Within r2SCAN+rVV10, a surface Ru atom (bonded to H, 6 Al and 4 Ru; level with the adsorbate-free surface's top heavy atom; one of 3 alike) beside reacted SiH3(NEt2) (split into C4H11NSi (on Al and Ru) and 2 × H (on Ru)) on bare, unpassivated (110) RuAl (coverage = 1.00/nm2) (remark: other products may be lower) is found to have a d_Ru-H of 1.86 Å, a d_min(Ru–Al) of 2.55 Å, a longest Ru–Al bond of 2.61 Å, a smallest bond length d(Ru–Ru) of 2.93 Å and a maximum bond distance r_max(Ru–Ru) of 3.01 Å. A surface Ru atom (bonded to H and 9 Ru; level with the adsorbate-free surface's top heavy atom) beside reacted Ta(NMe2)5 (split into C8H24N4Ta (on Ru) and C2H6N (on Ru)) on bare Ru(0001) (coverage 0.99 per nm²) was studied in r2SCAN+rVV10 (remark: other products may be lower), where its d_Ru-H equals 1.97 Å, its smallest bond length d(Ru–Ru) equals 2.56 Å and its maximum bond distance r_max(Ru–Ru) equals 2.74 Å.